First-principles data

[HSE06-D3(BJ)//r2SCAN+rVV10] 4H-SiC(11-20) surface covered with H atoms, neutral O atom on C's site, A_cell = 1.07 nm² (remark: r2SCAN+rVV10 missed its lab check; includes a rearrangement of the surface; other bonds change too; the dopant has lost some of that site's bonds): segregation energy to the outermost atomic layer referenced to the fifth, negative if favourable = -1.07 eV, segregation energy from the fifth atomic layer to the second atomic layer (negative if favourable) = -0.60 eV